Calculated properties

## CsKSiF6 (F-43m, no. 216)
PBE results
density: 2.99 g/cm³
energy above competing phases: 37 meV/atom
cohesive energy: 4.57 eV/atom

## LiPt3O4 (P-43n, no. 218), without spin polarization
r2SCAN results
density: 12.20 g/cm³
cohesive energy: 4.68 eV/atom
states at Fermi level: 0.101 per eV per atom

## Ba3Ti3O6(BO3)2 (P-62m, no. 189)
r2SCAN results
density: 4.99 g/cm³
energy above competing phases: 14 meV/atom
cohesive energy: 6.55 eV/atom

## HgTa3S6 (P-62m, no. 189), without spin polarization
r2SCAN results
density: 6.88 g/cm³
cohesive energy: 5.27 eV/atom
states at Fermi level: 0.33 per eV per atom

## Rb2KMoF6 (Fm-3m, no. 225)
r²SCAN+U results
density: 3.72 g/cm³
energy above competing phases: 12 meV/atom
observed: density = 3.92 g/cm³ (elpasolite, powder)

## Mg3PN (Imma, no. 74)
r²SCAN+rVV10 results
density: 2.74 g/cm³
energy above competing phases: -31 meV/atom
cohesive energy: 3.69 eV/atom

## Ta3SiTe6 (Pc, no. 7)
r²SCAN+rVV10 results
density: 8.46 g/cm³
energy above competing phases: 2 meV/atom
cohesive energy: 4.93 eV/atom
states at Fermi level: 0.37 per eV per atom

## Gd8C4Br3 (R-3m, no. 166)
r²SCAN+rVV10 results
density: 7.72 g/cm³
energy above competing phases: 23 meV/atom
cohesive energy: 5.61 eV/atom
states at Fermi level: 0.28 per eV per atom